DFT results

With TM, we obtain for TiV₄W in F4̄3m (-2% equibiaxial strain in (001)) a density of states N(E) averaged over approximately EF ± 0.2 eV of 1.478 states/eV per atom, a ΔE vs. the undeformed cell of 9.677 meV/atom and a mean biaxial stress (tension positive) of -5.715 GPa.
With r2SCAN+D3(BJ)-ATM, we obtain for Na₂BaPtO₄ in I4̄m2 a density of states N(E) averaged over approximately EF ± 0.2 eV of 1.175 states/eV per atom.
With DFT-PBEsol, we obtain for W₃Al in Pm3̄n a density of states N(E) averaged over approximately EF ± 0.2 eV of 0.413 states/eV per atom, an isotropic shear modulus μ (Hill approximation) of 151.3 GPa, an E_Hill of 382.5 GPa, a C11 of 544.2 GPa, a C12 of 132.8 GPa and a C44 of 123.0 GPa.
With rVV10, we obtain for Sr₂AgMg in Amm2 a density of states N(E) averaged over approximately EF ± 0.2 eV of 0.724 states/eV per atom and an average Fermi velocity of 4.293 10⁵ m/s.